According to LDA, a neutral P vacancy in GaAl4P2Sb3 (Imm2) (30-atom cell, from the pure elements) (remark: doubtful: it includes the strain energy of another functional's geometry) has a defect formation enthalpy ΔH$_{f}$ of 3.5 eV. At the HSE06 level, Cs1 K2 Pd1 Pt1 Rb1 Te4 (P1) (remark: doubtful) shows an electron effective mass m* of 0.49 m_e. According to HSE06, NaBeP (sodium beryllium phosphide) (P4/nmm) has a lattice parameter a of 3.751 angstrom, a cell length c of 6.681 angstrom, a crystallographic density D$_{x}$ of 2.225 g cm⁻³, an avg. NN distance r$_{NN}$ of 2.461 angstrom and a minimum interatomic distance of 2.255 angstrom. At the r²SCAN level, the Nb$_{Sn}$ defect in CdZnSnSe$_{4}$ (cadmium zinc tin selenide) (I-4) (on 1 of 5 sublattice sites) shows a total magnetization of the cell of 1 μ_B and a largest on-site spin moment of 0.634 μ_B.